LaEuNi$_{4}$ [F$\bar{4}$3m, No. 216] was studied in DFT-r2SCAN, where its density equals 9.16 g/cm³, its cohesive energy equals 4.33 eV/atom and its states at Fermi level equals 0.862 per eV per atom. Within DFT-r2SCAN, La$_{5}$In$_{3}$O [I4/mcm, No. 140] is found to have a formation energy of -1.17 eV/atom. TbZr$_{2}$Te$_{4}$ [C2/m, No. 12] was studied in DFT-r2SCAN, where its volume equals 29.9 Å³/atom. The (103) surface of Pd2CuAg [P4/mmm] was studied in r2SCAN+rVV10, where its work function equals 4.92 eV. Within r2SCAN+rVV10, Sr$_{2}$PtO$_{3}$ [Imm2, No. 44] is found to have a bulk modulus of 117 GPa. Within DFT-r2SCAN, SnGe$_{6}$As [P$\bar{3}$m1, No. 164] is found to have a net magnetic moment of 0.00 μB/atom. Within r2SCAN+rVV10, Na$_{3}$NbSe$_{4}$ [P$\bar{4}$2$_{1}$c, No. 114] is found to have a volume of 25.3 Å³/atom. Within DFT-r2SCAN, Ti$_{7}$Nb$_{2}$N$_{9}$ [Fm$\bar{3}$m, No. 225] is found to have a volume of 9.8 Å³/atom.